Simulation summary

8H-SiC in P63mc by r²SCAN+rVV10 => strong optical absorption onset E_onset at 10 μm⁻¹ 5.047 eV, optical reflectivity at a wavelength of 589 nm 20.45 %, n(589 nm) 2.651, extinction coefficient at 589 nm 0.000, n(193 nm) 3.962, extinction coefficient at 193 nm 1.096; vs measured: SiC (6H, P63mc): refractive index = 2.6894 (at 498 nm)
PtTl2F6 in P-3m1, -3% uniaxial strain along [1-100] by HSE06 => strong optical absorption onset E_onset at 10 μm⁻¹ 4.009 eV, optical reflectivity at a wavelength of 589 nm 9.823 %, n(589 nm) 1.913, extinction coefficient at 589 nm 0.000, n(193 nm) 2.292, extinction coefficient at 193 nm 0.066
hexagonal CuLaO2 in #194 by GGA-PBEsol => strong optical absorption onset E_onset at 10 μm⁻¹ 2.783 eV, optical reflectivity at a wavelength of 589 nm 18.83 %, n(589 nm) 2.533, extinction coefficient at 589 nm 0.000, n(193 nm) 2.004, extinction coefficient at 193 nm 0.911
rhombohedral ZrLa2MgO6 in #148, +1.5% biaxial strain in the (0001) plane, other dimensions held by M06-HF => strong optical absorption onset E_onset at 10 μm⁻¹ 13.30 eV, optical reflectivity at a wavelength of 589 nm 6.576 %, n(589 nm) 1.690, extinction coefficient at 589 nm 0.000, n(193 nm) 1.760, extinction coefficient at 193 nm 0.000
orthorhombic Se (selenium) in #63 by r²SCAN+rVV10 => strong optical absorption onset E_onset at 10 μm⁻¹ 1.429 eV, optical reflectivity at a wavelength of 589 nm 41.64 %, n(589 nm) 4.157, extinction coefficient at 589 nm 1.377, n(193 nm) 2.027, extinction coefficient at 193 nm 0.636; vs measured: Se (amorphous, glassy): refractive index = 2.94 (at 400 nm)
tetragonal AlTlPo2 in #140, +4.5% biaxial strain in the (001) plane by HSE06 => strong optical absorption onset E_onset at 10 μm⁻¹ 1.931 eV, optical reflectivity at a wavelength of 589 nm 35.67 %, n(589 nm) 3.831, extinction coefficient at 589 nm 0.696, n(193 nm) 1.482, extinction coefficient at 193 nm 2.169
orthorhombic ZnSiP2 (zinc silicon phosphide) in #33, +1.5% uniaxial strain along [100], other dimensions held by GGA-PBEsol => strong optical absorption onset E_onset at 10 μm⁻¹ 2.541 eV, optical reflectivity at a wavelength of 589 nm 36.58 %, n(589 nm) 4.060, extinction coefficient at 589 nm 0.079, n(193 nm) 1.408, extinction coefficient at 193 nm 2.749; vs measured: unstrained ZnSiP2 (I-42d): refractive index = 3.31 (at 600 nm, in the basal plane, 300 K)
orthorhombic InSeCl (indium selenide chloride) in #59 by rev-vdW-DF2 => strong optical absorption onset E_onset at 10 μm⁻¹ 2.284 eV, optical reflectivity at a wavelength of 589 nm 28.53 %, n(589 nm) 3.265, extinction coefficient at 589 nm 0.289, n(193 nm) 1.812, extinction coefficient at 193 nm 1.653
tetragonal Na2HI in #123 by r²SCAN => strong optical absorption onset E_onset at 10 μm⁻¹ 4.026 eV, optical reflectivity at a wavelength of 589 nm 8.837 %, n(589 nm) 1.846, extinction coefficient at 589 nm 0.000, n(193 nm) 1.851, extinction coefficient at 193 nm 0.675
orthorhombic ordered Mg0.4Cd0.4Zn0.2S in #44 by AK13 => strong optical absorption onset E_onset at 10 μm⁻¹ 4.539 eV, optical reflectivity at a wavelength of 589 nm 12.17 %, n(589 nm) 2.072, extinction coefficient at 589 nm 0.000, n(193 nm) 2.127, extinction coefficient at 193 nm 1.045
triclinic ordered CsAl0.5Ga0.5C2O6 in #2, +2% uniaxial strain along [100], other dimensions held by r²SCAN => strong optical absorption onset E_onset at 10 μm⁻¹ 5.851 eV, optical reflectivity at a wavelength of 589 nm 6.320 %, n(589 nm) 1.672, extinction coefficient at 589 nm 0.000, n(193 nm) 1.977, extinction coefficient at 193 nm 0.275
As2TeO6 in Aea2 by r²SCAN => strong optical absorption onset E_onset at 10 μm⁻¹ 3.618 eV, optical reflectivity at a wavelength of 589 nm 13.41 %, n(589 nm) 2.152, extinction coefficient at 589 nm 0.078, n(193 nm) 2.132, extinction coefficient at 193 nm 0.848
cubic GeSnO3 in #221 by mBJ => strong optical absorption onset E_onset at 10 μm⁻¹ 3.866 eV, optical reflectivity at a wavelength of 589 nm 18.09 %, n(589 nm) 2.480, extinction coefficient at 589 nm 0.000, n(193 nm) 0.947, extinction coefficient at 193 nm 1.954
trigonal ordered Sc0.125Al0.75Ga0.125N in #156, +3.6% uniaxial strain along [0001] by DD-RSH-CAM => strong optical absorption onset E_onset at 10 μm⁻¹ 5.698 eV, optical reflectivity at a wavelength of 589 nm 11.92 %, n(589 nm) 2.054, extinction coefficient at 589 nm 0.000, n(193 nm) 2.510, extinction coefficient at 193 nm 0.360
GeH4 in I-43m by HSE06+D3 => strong optical absorption onset E_onset at 10 μm⁻¹ 7.709 eV, optical reflectivity at a wavelength of 589 nm 4.184 %, n(589 nm) 1.514, extinction coefficient at 589 nm 0.000, n(193 nm) 1.806, extinction coefficient at 193 nm 0.000
CuGaO2 in Pna21, -0.8% uniaxial strain along [001] by HSE06 => strong optical absorption onset E_onset at 10 μm⁻¹ 2.721 eV, optical reflectivity at a wavelength of 589 nm 15.96 %, n(589 nm) 2.277, extinction coefficient at 589 nm 0.313, n(193 nm) 1.918, extinction coefficient at 193 nm 0.715